Task: estimate the DFT (LDA) result for Sn4CSi3 (Amm2, no. 38) (biaxially strained by -0.5% in the (001) plane).
Answer: DOS within ~0.2 eV of EF 0.097 states/eV per atom

Q: What does RPA@r2SCAN give for VNbNa2S4 (P-6m2, no. 187) (remark: doubtful: it includes the strain energy of another functional's geometry)?
A: The E_form is -1.39 eV/atom.

Q: What does DFT-r2SCAN give for Sn2Pb3S2Te3 (R3m, no. 160)?
A: The electron effective mass m* is 0.16 m0.

Q: What does DFT-PBEsol give for Hg3SnCd2Te6 (Cm, no. 8) (at p = 2 GPa)?
A: The volume per atom is 26.8 Å3/atom.

Q: What does OFR2 give for PtTi2Se6 (C2/m, no. 12) (at p = 6 GPa)?
A: The DOS within ~0.2 eV of EF is 0.165 states/eV per atom.

Task: estimate the HSE06+D3(BJ) result for C6H12Te2 (P-1, no. 2).
Answer: volume per atom 11.3 Å3/atom

Q: What does DFT-PBEsol give for TiPtAl2 (P21/m)?
A: The E_form is -0.69 eV/atom.

Task: estimate the PET-OMat-S (machine-learned potential) result for GaInY4N2 (P-6m2, no. 187).
Answer: volume per atom 20.6 Å3/atom

Task: estimate the DFT-HSE06 result for CoCN2 (P63/mmc, no. 194).
Answer: calculated bandgap energy 0.00 eV

Task: estimate the DFT-HSE06 result for BiGa2MnO8 (Cmmm, no. 65).
Answer: magnetic moment 0.17 μB/atom

Task: estimate the SG4 result for In4AsPSb2 (I-4, no. 82) (shear strain of +1.5% between the [001] and [110] directions).
Answer: E_strain 0.640 meV/atom and shearing stress (τ) 0.458 GPa

Task: estimate the DFT (LDA) result for HfLi4S4 (I-42m, no. 121).
Answer: electron effective mass m* 0.65 m0